* ZrTiSi₂ (space group Pmmn, No. 59): PBEsol theoretical density 5.009 g/cc, average nearest-neighbour interatomic distance 2.604 Å, a-axis lattice constant 3.670 Å, b-axis length 7.449 Å, c-axis length 4.737 Å, average of the 8 shortest interatomic distances from the Si site 2.663 Å
* Ba₂HfZrO₆ (space group P4/mmm, No. 123): PBEsol theoretical density 7.318 g/cc, average nearest-neighbour interatomic distance 2.254 Å, a-axis lattice constant 4.172 Å, c-axis length 8.347 Å, average of the 12 shortest interatomic distances from the Ba site 2.951 Å